DFT results

[B2GP-PLYP-D3(BJ)//ωB97X-D3(BJ)] gas-phase bond fission of TiClBr₂ yielding TiBr₂ + Cl (remark: not checked against measurements): ΔE_diss(0 K) = 4.44 eV
[DLPNO-CCSD(T)/CBS//B3LYP-D4 plus ωB97M-V/SMD solvation] wet-etch reaction in which HF in water breaks the Si-Si bond of silicon modeled as a Si(OH)₃-SiH₃ cluster, 1 further explicit water, etchant at 1 mol/L, associative path (remark: this method missed its lab check; the change with temperature is unreliable): log10(k_Eyring/s⁻¹) per bond at 80 °C with 1 mol/L etchant = -4.0
[CCSD(T)//PBE0-D3(BJ)] gas-phase reaction SiH3(NSi2H6) + HF → SiH3F + disilazane, NSi2H6: disilylamido (remark: not checked against measurements): reaction enthalpy at 298 K = -64.3 kJ/mol
[PBE0-D3(BJ)//ωB97X-D3(BJ)] dissociation of an isolated SiFI₂ molecule into SiFI and I⁻ upon capture of a free electron (remark: not checked against measurements): 0 K thermochemical limit for the reaction = -1.34 eV
[ωB97M-V without VV10//ωB97X-D3(BJ)] gaseous Me2S2, name: dimethyl disulfide (remark: not checked against measurements): mean static electronic polarizability ⟨α⟩ = 10.5 Å³
[transition-state theory on ωB97M-V//PBE0-D3(BJ)] gas-phase reaction Nb(OEt)5 + H2 → NbH(OEt)4 + EtOH (remark: not checked against measurements; the saddle lies below the separated products): common logarithm of the pseudo-unimolecular rate constant in s⁻¹ at 200 °C with the co-reactant at 100 Pa = -8.9, common logarithm of the pseudo-unimolecular rate constant in s⁻¹ at 300 °C with the co-reactant at 100 Pa = -6.8, common logarithm of the pseudo-unimolecular rate constant in s⁻¹ at 400 °C with the co-reactant at 100 Pa = -5.3
[r²SCAN+rVV10] In-doped zinc-blende GaN (16.7% of cations replaced), fully relaxed, single Ga₄₀In₈N₄₈ SQS: effective coordination number of Ga = 4.0, mean Ga bond length = 1.953 Å, effective coordination number of In = 4.0, mean In bond length = 2.122 Å, effective coordination number of N = 3.9, mean N bond length = 1.970 Å
[r²SCAN] monoclinic ordered Hf₀.₅Zr₀.₅O₂ (Pc, no. 7), Hᵢ–Oᵢ pair, ordered phase of the alloy, minimum-energy defect configuration at each q (remark: not checked against measurements): (+/−) defect level above the top of the valence band = 1.14 eV, d(ET − EV)/dp, +1/-1 level = 5 meV/GPa, pressure derivative of the (+1/-1) level depth below the conduction-band minimum = 8 meV/GPa